Calculated properties

Ag4S3O3 (P1) by DFT (PBEsol) (remark: doubtful: the cell and its end members may not have kept one structure) => energy of mixing from Ag2O3 and Ag2S3 in the Fdd2 structure 33.35 meV/atom
Ag2SO2 (Fdd2) by hybrid DFT (HSE06) (remark: doubtful: it includes the strain energy of another functional's geometry) => energy of mixing from Ag2O3 and Ag2S3 in the Fdd2 structure 89.11 meV/atom